the reaction Ru(dmpd)2(g) + 14 NH3(g) → Ru(s) + 14 HCN(g) + 25 H2(g) (dmpd: 2,4-dimethylpentadienyl) was studied in ωB97M-V with measured sublimation enthalpies (remark: this method missed its lab check), where its enthalpy of reaction at 298 K equals 25.85 eV.

Within ωB97M(2) with measured sublimation enthalpies, the reaction Mo(N(CH3)2)4(g) + 4 H2O2(g) → Mo(s) + 8 CO(g) + 16 H2(g) + 2 N2(g) (remark: the same calculation in ωB97M-V missed its lab check) is found to have an enthalpy of reaction at 298 K of -4.42 eV.